Computed values

- trigonal O6 Pd1 Sb1 Sr1 [P312]: r²SCAN compression modulus 101 GPa
- tetragonal Ga4 Ti5 Zn1 [P4/mmm]: r²SCAN compression modulus 124 GPa
- cubic Mg4 N12 P6 Se1 [I-43m]: r²SCAN compression modulus 152 GPa
- tetragonal Ga1 Sb3 Ta2 [P-4m2]: r²SCAN compression modulus 127 GPa